Calculated properties

At the r²SCAN+SOC level, C8H8Br4 (space group P21/c, monoclinic) (at a pressure of 0.5 GPa) shows an orientationally averaged effective hole mass (harmonic average) of 1.423 m0.
At the PBEsol+DMFT level, NiCN2 (space group P63/mmc, hexagonal) shows a max. long-lived d moment (PM state) of 1.662 μB and a max. d-shell μ_inst of 1.764 μB.